Computed values

Task: estimate the SOGGA result for a Sb-on-Te substitution (site 3 of 4) in triclinic Cd3Mg3S2Te4 (P1) (1 out of 12) (remark: doubtful: it includes the strain energy of another functional's geometry).
Answer: substitutional energy 1.78 eV

Task: estimate the DFT (PBEsol) result for S substituting for C in La2Ru2CGe2 (C2/m) (1 in 4).
Answer: substitutional energy -1.66 eV

Q: What does optB88-vdW give for a Ge-on-Ga substitution in tetragonal GaRhRuTa (I-4m2) (1 out of 8) (remark: doubtful: it includes the strain energy of another functional's geometry)?
A: The substitutional energy is 0.77 eV.

Task: estimate the r2SCAN+SOC result for an In-on-Sn substitution (site 1 of 4) in monoclinic ordered Sn0.4Si0.6 (Cm) (1 out of 12) (remark: doubtful: it includes the strain energy of another functional's geometry).
Answer: substitutional energy 0.16 eV